Computed values

r²SCAN with a full core hole predicts that an O atom (of a hydroxyl; neighbours Ga at 1.89 Å (which has 5 O), In at 2.10 Å (6 O), Zn at 2.27 Å (5 O); H at 0.990 Å; 0.99 Å from the defect) at interstitial H (charge +1; as a hydroxyl; nearest metals Ga at 2.4 Å, Ga at 2.5 Å, Ga at 2.6 Å, In at 2.8 Å and Zn at 2.8 Å) in a-InGaZnO (In:Ga:Zn = 2:3:1) (1 eV broadening, energy scale calibrated to ZnO's measured peak) (remark: not checked against measurements; a learned potential made the glass) has a peak cross-section of the O K-edge absorption (1st of 2 peaks) of 0.87 Mb and a peak cross-section of the O K-edge absorption (2nd of 2 peaks) of 1.31 Mb.
r²SCAN with a full core hole gives an O atom (neighbours Ga at 1.84 Å (which has 4 O), In at 2.01 Å (4 O), In at 2.31 Å (6 O)) in a-InGaZnO (In:Ga:Zn = 2:1:3) (defect-free, quenched sample 6, 1 eV broadening, energy scale calibrated to ZnO's measured peak) (remark: not checked against measurements; a learned potential made the glass) a peak cross-section of the O K-edge absorption (1st of 2 peaks) of 0.92 Mb and a peak cross-section of the O K-edge absorption (2nd of 2 peaks) of 0.52 Mb.